{"compound": "cobalt disilicide", "space_group": "No. 225", "system": "interstitial manganese (Mn_i)", "method": "PBEsol", "local magnetic moment of the Mn defect atom, positive when parallel to the cell's total moment [μB]": 1.39}